DFT results

With harmonic transition-state theory on r2SCAN+rVV10//rev-vdW-DF2, we obtain for HCOOH* → CHOH* + O* on Rh(111) precovered with 3.0 CH2CHCH2/nm² (slab cell with a surface area of 1.01 nm²) (remark: the same calculation in rev-vdW-DF2 missed its lab check on clean surfaces' barriers; the slab's lower magnetic state isn't used) a log10 of the rate constant of the forward reaction in s⁻¹ at 200 °C of 2.5, a log10 of the rate constant of the forward reaction in s⁻¹ at 300 °C of 4.1 and a log10 of the rate constant of the forward reaction in s⁻¹ at 400 °C of 5.3.
Calculations on the bond scission of adsorbed CH2CHCH that gives CHCHCH* and H* on platinum (111) with harmonic transition-state theory on rev-vdW-DF2 (remark: this method missed its lab check on barriers) yield a log10 of the rate constant of the forward reaction in s⁻¹ at 200 °C of 5.7, a log10 of the rate constant of the forward reaction in s⁻¹ at 300 °C of 7.1, a log10 of the rate constant of the forward reaction in s⁻¹ at 400 °C of 8.0 and a log₁₀(k_−1/s⁻¹), reverse step, per site with θ = 1 for each reacting adsorbate, T = 300 °C of 7.0.
With harmonic transition-state theory on r2SCAN+rVV10//rev-vdW-DF2, we obtain for the reaction AlH3(N(CH3)3)* → AlH3* + N(CH3)3* on Al/Sc-terminated Al3Sc(111) precovered with 2.5 acac per nm² (2.03 nm² cell, acac: acetylacetonate) (remark: the same calculation in rev-vdW-DF2 missed its lab check on clean surfaces' barriers; it may split as it lands; the barrier may be too high, as the path starts above the reactants' lowest state; may be too fast, as any rise to the separated fragments isn't counted) a log10 of the rate constant of the forward reaction in s⁻¹ at 200 °C of -1.7, a log10 of the rate constant of the forward reaction in s⁻¹ at 300 °C of 0.8 and a log10 of the rate constant of the forward reaction in s⁻¹ at 400 °C of 2.6.
With harmonic transition-state theory on RPBE//rev-vdW-DF2, we obtain for the surface reaction HfCl* + H* = Hf* + HCl* on the Hf/N-terminated (100) facet of HfN (remark: freeing the products takes more than this barrier; a lower minimum lies just before the saddle; only an estimate, as no saddle converged; a reactant or product has no intact minimum) a log10 k_fwd (s⁻¹ per site, unit coverages) at 200 °C of -18.6, a log10 k_fwd (s⁻¹ per site, unit coverages) at 300 °C of -12.6 and a log10 k_fwd (s⁻¹ per site, unit coverages) at 400 °C of -8.5.
With harmonic transition-state theory on RPBE//rev-vdW-DF2, we obtain for the reaction C2H2* → 2 CH* on Al-terminated D023-ZrAl3(110) a log10 of the rate constant of the forward reaction in s⁻¹ at 200 °C of 1.9, a log10 of the rate constant of the forward reaction in s⁻¹ at 300 °C of 3.9, a log10 of the rate constant of the forward reaction in s⁻¹ at 400 °C of 5.4, a log₁₀(k_−1/s⁻¹), reverse step, per site with θ = 1 for each reacting adsorbate, T = 300 °C of 3.9 and a common logarithm of the reaction probability per molecule striking the surface from the gas at 300 °C of 0.0.
Calculations on the reaction IrCl(CO)3* → IrCl(CO)2* + CO* on Si-terminated IrSi(011) (axes b < a < c) precovered with 7.6 I per nm² (slab cell with a surface area of 1.57 nm²) with harmonic transition-state theory on optB88-vdW//rev-vdW-DF2 (remark: the same calculation in rev-vdW-DF2 missed its lab check on clean surfaces' barriers; no saddle was found on the path; may be too fast, as any rise to the separated fragments isn't counted) yield a log10 of the rate constant of the forward reaction in s⁻¹ at 200 °C of 7.8, a log10 of the rate constant of the forward reaction in s⁻¹ at 300 °C of 9.1, a log10 of the rate constant of the forward reaction in s⁻¹ at 400 °C of 10.1 and a common logarithm of the reaction probability per surface collision from the gas phase at 300 °C, layer blocking not included of -1.9.
Calculations on SiH4* → SiH3* + H* on Mo(110) precovered with 2.7 N(CH3)2/nm² (slab cell with a surface area of 1.12 nm²) with harmonic transition-state theory on RPBE//rev-vdW-DF2 (remark: an adsorbed state may be short-lived; it may split as it lands) yield a log10 of the rate constant of the forward reaction in s⁻¹ at 200 °C of 12.8, a log10 of the rate constant of the forward reaction in s⁻¹ at 300 °C of 12.8 and a log10 of the rate constant of the forward reaction in s⁻¹ at 400 °C of 12.8.
With harmonic transition-state theory on rev-vdW-DF2, we obtain for cyclo[CH(SiI2)CHCHCHCH]* -> (Cp)* + SiI2* on Si-terminated Mo5Si3(110) (remark: this method missed its lab check on barriers) a log10 of the rate constant of the forward reaction in s⁻¹ at 200 °C of 3.9, a log10 of the rate constant of the forward reaction in s⁻¹ at 300 °C of 5.6, a log10 of the rate constant of the forward reaction in s⁻¹ at 400 °C of 6.8 and a log₁₀(k_−1/s⁻¹), reverse step, per site with θ = 1 for each reacting adsorbate, T = 300 °C of 7.0.